* Pd5As (C2/m), (11-1) surface, ending in half a plane of Pd over Pd: r²SCAN tensile surface stress averaged over directions 1.6 N/m
* Cs3W2Cl9 (P63/mmc), (0001) slab, Cs termination above 3 Cl: r²SCAN+U+rVV10 tensile surface stress averaged over directions 0.1 N/m
* Nb2PS10 (P21212), (010) slab, S termination above 4 S: r²SCAN+rVV10 tensile surface stress averaged over directions 0.2 N/m
* Sr14Al8Ge3 (R-3), (0001) surface, ending in half a plane of Sr over Al: r²SCAN tensile surface stress averaged over directions 0.8 N/m